First-principles data

| Crystal | Space group | Method | Result |
|---|---|---|---|
| C$_{9}$H$_{15}$F$_{6}$N$_{3}$O$_{3}$PRe | No. 4 | r²SCAN+rVV10 | energy above the convex hull 167 meV per atom; energy of cohesion 4.63 eV atom⁻¹; volumetric mass density 2.50 g/cc; heat of formation with spin-orbit effects included -0.831 eV atom⁻¹ |
| intermetallic NiPd$_{4}$ | No. 139 | DFT (r2SCAN) | volume scaling exponent of the magnetic moment 0.40; bulk modulus B 185 GPa |